Simulation summary

According to r2SCAN+rVV10 + transition-state theory with a kT/h prefactor, silicon dangling bond backed by one germanium, one oxygen and one silicon atom near the interface of HfO₂/SiO₂ on Si₀.₅Ge₀.₅(001) strained to the silicon lattice (0.4 Å into the Si0.5Ge0.5 from interface 4, the lower (001) face of Si0.5Ge0.5 against SiO2, total charge 0, reaction: Si-H + H2O → Si-OH + H2) (remark: one path at one site in one model; not checked against measurements) has a log10 of the zero-point-corrected forward rate per second (at 125 °C) of -15.7 and a log10 of the zero-point-corrected forward rate per second (at 400 °C) of -3.8.
At the r2SCAN ΔSCF on r2SCAN+rVV10 geometries level, an N atom (bonded to 2 C and Si, and to Mo of the surface) of intact adsorbed SiH2(NMe2)2 on pristine Mo(110) (surface concentration Γ = 0.89 nm⁻²) (remark: its lab check passed, but had no case like this) shows a core-level N 1s binding energy (from the Fermi level, calibrated to one measured line) of 398.87 eV.